triclinic C8H6O4S2W [P-1, no. 2], P = 3 GPa by HSE06+D3 => maximum distance from O to its first-shell neighbors 1.147 Å, ΔV/V -16.66 %
monoclinic Bi2Cl8Hg3S2 [C2/m, no. 12], -0.8% isotropic strain within the (100) plane by rev-vdW-DF2 => average electron effective mass 1.65 mₑ
tetragonal AsNi6Ti [P4/mmm, no. 123] by GGA-PBEsol => min. optical phonon freq. at Γ (imag. as negative) 131.5 cm⁻¹
CsCl-type LaMg by HSE => density of states within about 0.2 eV of the Fermi energy 0.874 states/eV per atom, mean magnitude of the group velocity on the Fermi surface 3.842 10⁵ m/s, polycrystalline shear modulus in the Voigt-Reuss-Hill approximation 22.86 GPa, Hill-averaged Young's modulus 55.96 GPa, elastic constant C11 47.91 GPa, elastic constant C12 26.75 GPa